DFT results

| formula | symmetry | method | total magnetic moment per atom [μ_B/atom] |
|---|---|---|---|
| orthorhombic Sc3Os3Cu2Be | Imma | DFT (r2SCAN) | 0.00 |
| monoclinic LiCr2O4 | P2/m | r2SCAN+U | 0.71 |